Compound & Symmetry & System & Method & Remark & Result \\
\hline
trigonal AuAl2TiS5 & No. 156 & - & r2SCAN+rVV10 & the magnetic order is undecided & net magnetic moment 0.09 μB/atom \\
HfCuAg2 & Pmmn & - & r²SCAN & - & formation energy 0.02 eV/atom \\
Ag3B7O13Br & F-43c & - & r²SCAN & - & formation energy -1.93 eV/atom \\
TbTiTaN4 & Pnma & - & r2SCAN+rVV10 & 4f levels left out & calculated band gap 0.92 eV \\
orthorhombic CaZn2O3 & No. 36 & - & r²SCAN & - & formation energy -2.12 eV/atom \\
rhombohedral Be4BC2N & No. 166 & - & r²SCAN & - & shear modulus 84 GPa; Young's modulus 217 GPa \\
rhombohedral Ba2(VO)3(PF6)F12 & No. 155 & nonmagnetic calculation & HSE & - & calculated least direct gap 5.85 eV; density 1.24 g/cm³ \\
monoclinic La2CuTiO6 & No. 14 & - & HSE & - & calculated band gap 3.00 eV \\
Ti3B & Pnma & - & r²SCAN & - & formation energy -0.42 eV/atom \\
orthorhombic MnIrGe & No. 62 & - & r2SCAN+rVV10 & - & largest atomic moment 3.92 μB; magnetisation 1.03 T; size of the spin polarisation at Fermi level 28 %; lead of parallel spins over the best other order 8 meV per magnetic atom \\
tetragonal PbZr2O2(001) & No. 139 & - & r²SCAN & - & surface energy 1.18 J/m2 \\
Sb(TeO3)I & R32 & - & r²SCAN & - & net magnetic moment 0.00 μB/atom \\
monoclinic KSbTe2 & No. 15 & - & an optimally tuned hybrid (PBE-based, with a spin-orbit correction) & - & calculated excess of the least direct gap over the band gap, by the optimally tuned hybrid 0.06 eV \\
Sc3BSe6 & P-1 & - & r2SCAN+rVV10 & - & density 4.52 g/cm³; energy above competing phases 78 meV/atom; cohesive energy 4.97 eV/atom \\
orthorhombic Au2ScRuO6 & No. 51 & - & r²SCAN & - & volume 12.6 Å³/atom \\
monoclinic Fe2SBr2 & No. 7 & - & r2SCAN+rVV10 & - & density 4.50 g/cm³; energy above competing phases 123 meV/atom; cohesive energy 3.69 eV/atom \\